{"formula": "gas-phase dissociative ionization e⁻ + LaH(NMe2)2 → LaH(NMe2) + NMe2⁺ (rearranged) + 2 e⁻", "xc": "ωB97M-V//ωB97X-D3(BJ)", "remark": "not checked against measurements", "thermochemical threshold energy at 0 K [eV]": 9.38}